Compound, Space group, System, Functional, Result
RuIrCo, I4mm, "Pd dopant on a Ru site (PdRu), sublattice concentration 1/9", r²SCAN, lattice parameter a 2.679 angstrom; lattice constant c 10.87 angstrom; mean dopant-site bond length (CN = 12) 2.682 angstrom; relative change in volume per atom 0.616 %
HfVGa, I4/mmm, -, HSE06, electronic density of states near the Fermi level (within about 0.4 eV) 0.639 states/eV per atom
VW3, Fm-3m, -, r²SCAN, lattice parameter a 6.252 angstrom
PdAu9Ag2, P4/mmm, "neutral Pd on the Ag site (PdAg), 24 atoms/cell", GGA-PBEsol, electronic density of states near the Fermi level (within about 0.4 eV) 0.314 states/eV per atom
ZrS2Br2, P-1, "2D sheet, 1-layer slab", PET-OMAD-S+D3(BJ) (machine-learned potential), cleavage energy 0.4 J/m^2
ordered TiNiGe0.75Si1.25, Pm, -, GGA-PBEsol, electronic density of states near the Fermi level (within about 0.4 eV) 0.656 states/eV per atom
RhCo2Al4, R-3m, "(10-11) surface, slab thickness = 10.4 Å", HSE12, net spin moment 0.4 μB/atom
Y2Cu2O5, C2/m, "(100) surface, 22.9 Å film", GGA-PBEsol, surface energy 0.7 J/m^2